DFT results

When Ge₂TeSSe₂ [P2₁] is calculated with rev-vdW-DF2, the density is 4.553 g/cm³, the mean distance to the nearest neighbour is 2.371 Å, the lattice constant a is 6.609 Å, the lattice constant b is 7.929 Å, the lattice constant c is 6.777 Å and the β of the conventional cell is 108.1 °.
We ran r²SCAN on SrHg₂InSb [C2/m] and found that its density is 8.481 g/cm³, its mean distance to the nearest neighbour is 2.957 Å, its lattice constant a is 12.53 Å, its lattice constant b is 5.088 Å, its lattice constant c is 10.12 Å and its β of the conventional cell is 118.3 °.
We ran HSE06 on In₃GaSe₄Te₄ [P1] and found that its density is 5.566 g/cm³, its mean distance to the nearest neighbour is 2.569 Å, its lattice constant a is 7.375 Å, its lattice constant b is 7.844 Å, its lattice constant c is 8.005 Å and its mean distance from Ga to its 4 nearest neighbours is 2.560 Å.
We ran r²SCAN on Ga₂In₈AsP₃Sb₆ [Pm] and found that its density is 5.347 g/cm³, its mean distance to the nearest neighbour is 2.631 Å, its lattice constant a is 7.603 Å, its lattice constant b is 4.427 Å, its lattice constant c is 18.22 Å and its β of the conventional cell is 97.81 °.
We ran r²SCAN on NiCu₃Ru₅ [Imm2] and found that its density is 11.01 g/cm³, its mean distance to the nearest neighbour is 2.571 Å, its lattice constant a is 3.658 Å, its lattice constant b is 7.973 Å, its lattice constant c is 7.807 Å and its mean distance from Cu to its 12 nearest neighbours is 2.619 Å.
When Cu₄Ge₂Te₃Se₃ [P1] is calculated with r²SCAN, the density is 5.858 g/cm³, the mean distance to the nearest neighbour is 2.439 Å, the lattice constant a is 6.760 Å, the lattice constant b is 6.995 Å, the lattice constant c is 7.018 Å and the mean distance from Se to its 4 nearest neighbours is 2.410 Å.
When Sr₆Te₃S₂Se [C2] is calculated with HSE06, the density is 4.405 g/cm³, the mean distance to the nearest neighbour is 3.100 Å, the lattice constant a is 7.879 Å, the lattice constant b is 13.63 Å, the lattice constant c is 7.811 Å and the β of the conventional cell is 109.0 °.
We ran r²SCAN on TaCu₂Co₃Al₃ [Amm2] and found that its density is 8.184 g/cm³, its mean distance to the nearest neighbour is 2.459 Å, its lattice constant a is 2.781 Å, its lattice constant b is 11.87 Å, its lattice constant c is 6.955 Å and its mean distance from Cu to its 13 nearest neighbours is 2.666 Å.